When t-hafnium dioxide is calculated with PBEsol, the ΔE relative to Pca21 is 23.59 meV per atom.